Computed values

formula  symmetry  theory  K/G  longitudinal speed of sound [km s⁻¹]  transverse wave speed cT [km s⁻¹]  Debye-averaged speed of sound [km s⁻¹]  Debye temperature TD [K]  amorphous limit of the lattice thermal conductivity [W m⁻¹ K⁻¹]
MgBi2Te4  R-3m, No. 166  r2SCAN+rVV10  1.70  2.87  1.65  1.83  170  0.34